We ran PBE on Mn2GaAlGe2 (P4mm) (-2.4% biaxial strain in the (110) plane) and found that its magnetic moment is 0.5 μB/atom.

We ran PBE+U on double perovskite FeMnLa<sub>2</sub>O<sub>6</sub> (P2<sub>1</sub>/c) and found that its magnetic moment is 0.0 μB/atom.

We ran PBEsol on NiAs-type MnSb (P6<sub>3</sub>/mmc) (spins alternating (10-10) planes) and found that its magnetic moment is 0.0 μB/atom. Experiment gives MnSb (P63/mmc) a saturation moment per atom of 1.76 μB (0 K).

We ran PBEsol on KTiZr2O6 (Amm2) and found that its magnetic moment is 0.1 μB/atom.

We ran revPBE on β-Co and found that its magnetic moment is 1.7 μB/atom. Experimentally, it has a saturation moment per atom of 1.751 μB (fcc, extrapolated from measurements above the hcp-fcc transformation).

When CdCl2-type NiCl<sub>2</sub> (-4.5% biaxial strain in the (0001) plane) is calculated with LDA+U, the magnetic moment is 0.7 μB/atom.

We ran PBEsol on EuGeN<sub>2</sub> (P3m1) (+2.4% uniaxial strain along [1-100], other dimensions held) and found that its magnetic moment is 1.7 μB/atom.

We ran PBE+U on NbV<sub>3</sub>RbO<sub>9</sub> (Pmn2<sub>1</sub>) and found that its magnetic moment is 0.2 μB/atom.